{"formula": "LaZrPt", "sg": "P4/nmm, #129", "xc": "r²SCAN", "field gradient Vzz (La) [×10²¹ V/m²]": -1.77, "quadrupole coupling size (La) [MHz]": 8.83, "highest NQR line (La) [MHz]": 1.89}
{"formula": "CoPt contact on 4H-SiC(0001)", "xc": "r²SCAN", "interface energy [J/m²]": 0.69}
{"formula": "GaTe", "sg": "R-3m, #166", "xc": "HSE06 + spin-orbit coupling", "undoped Seebeck coefficient (a, 300 K) [μV/K]": -586, "undoped Seebeck coefficient (c, 300 K) [μV/K]": 499}
{"formula": "Ba2CoSbO6", "sg": "C2/m, #12", "xc": "r²SCAN+U", "volume [Å³ per atom]": 14}
{"formula": "SrLaAuSe3", "sg": "Cmcm, #63", "xc": "r²SCAN+rVV10", "field gradient Vzz (Au) [×10²¹ V/m²]": 9.75, "field gradient's asymmetry (Au)": 0.97, "quadrupole coupling size (Au) [MHz]": 129, "highest NQR line (Au) [MHz]": 73.9}
{"formula": "Ba2SrGa", "sg": "P4/mmm", "xc": "r²SCAN", "plasma frequency [eV]": 2.31, "rms Fermi velocity [×10⁵ m/s]": 4.03, "resistivity times mean free path [×10⁻¹⁶ Ω m²]": 40.7, "lowest plasma frequency [eV]": 0.52, "highest plasma frequency [eV]": 2.81, "resistivity times mean free path along best axis [×10⁻¹⁶ Ω m²]": 27.7}
{"formula": "NbFeNiRu", "sg": "Pmmm, #47", "xc": "r²SCAN + spin-orbit coupling", "orbital moments (spins along b, Fe) [μB]": 0.061, "orbital moments (spins along b, Ru) [μB]": 0.014}
{"formula": "wurtzite AlN", "sg": "P63mc", "case": "N on Al's site", "xc": "HSE06", "transition level above valence band (-3/-4) [eV]": 5.27, "transition level below conduction band (-3/-4) [eV]": 0.33}
{"formula": "cubic RuAl(100) with a tetragonal MgF2(100) overlayer", "xc": "r²SCAN+rVV10", "remark": "an idealized interface; this method failed its lab check", "inverse interface capacitance with relaxed ions [m²/F]": -6.3, "added equivalent oxide thickness with relaxed ions [Å]": -2.2}
{"formula": "WMo2Se4S2", "sg": "P3m1, #156", "xc": "r²SCAN+rVV10 shifted to the HSE06 gap", "direct absorption at 589 nm [per μm]": 11}
{"formula": "Ba2GeAs2", "sg": "P2_1/c, #14", "xc": "r²SCAN + spin-orbit coupling", "remark": "The undoped crystal's own electrons and holes change the coefficient by 10 μV/K or more up to 10¹⁸ per cm³ at 600 K and up to 10¹⁹ at 900 K, and the second set's often at heavier doping and lower temperature too. Those values, of which some even have their sign reversed, hang on the gap, and on giving electrons and holes the same relaxation time. r2SCAN usually makes a gap too narrow. HSE06 gives these bands a gap of 0.91 eV", "undoped Seebeck coefficient with scattering by density of states (300 K) [μV/K]": 336}
{"formula": "LaAuGaAl2", "sg": "Imm2, #44", "case": "197Au Mössbauer parameters", "xc": "r²SCAN", "quadrupole splitting (Au) [mm/s]": 0.23, "field gradient Vzz (Au) [×10²¹ V/m²]": 1.90, "field gradient's asymmetry (Au)": 1}
{"formula": "Ca2IrZn3Ga4", "sg": "P-4m2, #115", "xc": "r²SCAN", "field gradient Vzz (Ir) [×10²¹ V/m²]": -13.0, "field gradient's asymmetry (Ir)": 0.00, "quadrupole coupling size (Ir) [MHz]": 256, "highest NQR line (Ir) [MHz]": 128}
{"formula": "Cd2ZnS3", "sg": "Imm2, #44", "case": "Cd(i) center, at the defect's most favorable μ limit", "xc": "r²SCAN with HSE06 band edges", "remark": "further charges may be stable", "formation energy with Fermi level at valence band top (charge +2) [eV]": -1.45, "formation energy with Fermi level at valence band top (charge +1) [eV]": 0.79, "formation energy with Fermi level at valence band top (charge 0) [eV]": 3.13}
{"formula": "Sr3RhTiO7", "sg": "I4mm, #107", "xc": "r²SCAN", "Curie temperature [K]": 226}
{"formula": "V3Br7Cl", "sg": "P3m1, #156", "xc": "r²SCAN", "Curie temperature [K]": 76, "mean field temperature [K]": 111, "Curie Weiss temperature [K]": 111, "magnon bandwidth [meV]": 37, "spin wave stiffness [meV Å²]": 78, "exchange stiffness [pJ/m]": 0.77}
{"formula": "CoGa2S4", "sg": "I-4", "xc": "r²SCAN", "rms displacement along one axis at 298 K (Co) [Å]": 0.094, "rms displacement along one axis at 298 K (Ga) [Å]": 0.094, "rms displacement along one axis at 298 K (S) [Å]": 0.094}
{"formula": "MnPd3Pt4", "sg": "C2/m, #12", "xc": "r²SCAN + spin-orbit coupling", "orbital moments (spins along [0.53 −0.08 1], Mn) [μB]": 0.028, "orbital moments (spins along [0.03 1 −0.20], Mn) [μB]": 0.039}
{"formula": "Na2CuU2S6", "sg": "C2/c, #15", "xc": "r²SCAN", "calculated least direct gap [eV]": 0.26}
{"formula": "LaB2O4F", "sg": "Pbca, #61", "case": "T = 300 K", "xc": "r²SCAN", "lattice thermal conductivity in 100 nm grains [W/(m K)]": 2.5, "heat capacity weighted anharmonic linewidth percent of frequency": 3.5}
{"formula": "ZrNb(PO4)3", "sg": "R3c, #161", "case": "T = 300 K", "xc": "r²SCAN", "median speed (heat carriers) [km/s]": 2.4}
{"formula": "La5Ru2Au2", "sg": "Cmce, #64", "case": "197Au Mössbauer parameters", "xc": "r²SCAN", "quadrupole splitting (Au) [mm/s]": 0.54, "field gradient Vzz (Au) [×10²¹ V/m²]": 4.70, "field gradient's asymmetry (Au)": 0.68}
{"formula": "ScZrAuIn", "sg": "P4mm, #99", "case": "197Au Mössbauer parameters", "xc": "r²SCAN", "quadrupole splitting (Au) [mm/s]": -1.90, "field gradient Vzz (Au) [×10²¹ V/m²]": -17.9, "field gradient's asymmetry (Au)": 0.00}
{"formula": "MnRuO4", "sg": "I4_1md, #109", "xc": "r²SCAN+U", "energy above hull [meV/atom]": 7}